Crystal	Symmetry	Theory	m<sub>e</sub>* [m0]
RbH<sub>2</sub>SeI	Pmma, No. 51	PBEsol+SOC	0.36